Calculated properties

According to diffusion Monte Carlo on cohesion (with LDA's fixed nodes), cubic Li6O(AsO4)Cl (F-43m) has a diffusion Monte Carlo cohesive energy of 4.25 eV/atom.